According to r2SCAN, the Pt-N pair (Pt on Ni's site and N off-centre on a vacant Ni site) in Ni1 Si1 (Pnma) (MnP prototype, 96-site cell, d_pair = 3.44 Å, d_sites = 2.65 Å, no host atom neighboring both defects, N adjacent to 3 Si + 1 Ni) has a relaxation volume change ΔV_rel on pairing of -0.7 Å3, a largest displacement among the host lattice atoms of 0.51 Å, a partial charge on platinum from Bader analysis of -1.66 e, a d_min(Pt-Si) of 2.34 Å, a displacement of Pt from the ideal lattice site of 0.08 Å and a partial charge on nitrogen from Bader analysis of -2.18 e. At the r2SCAN level, the Ta-C pair (Ta on Ru's site and interstitial C) in Ru (P6₃/mmc) (96-site supercell, pair separation 4.55 Å, 1 common host neighbor, C coordinated by 6 Ru) shows a relaxation volume change ΔV_rel on pairing of 0.0 Å3, a largest displacement among the host lattice atoms of 0.13 Å, a partial charge on tantalum from Bader analysis of 1.35 e, a d_min(Ta-Ru) of 2.62 Å, a displacement of Ta from the ideal lattice site of 0.04 Å and a partial charge on carbon from Bader analysis of -0.83 e. According to r2SCAN, the Co-Ti pair (Co on Cu's site and Ti on Cu's site) in Cu (Fm3̄m) (cell with 108 lattice sites, actual separation 3.60 Å, nominal site separation 3.57 Å, 4 mutual host neighbours) has a relaxation volume change ΔV_rel on pairing of -0.1 Å3, a largest displacement among the host lattice atoms of 0.05 Å, a partial charge on cobalt from Bader analysis of 0.20 e, a d_min(Co-Cu) of 2.53 Å, a displacement of Co from the ideal lattice site of 0.01 Å and a partial charge on titanium from Bader analysis of 1.39 e.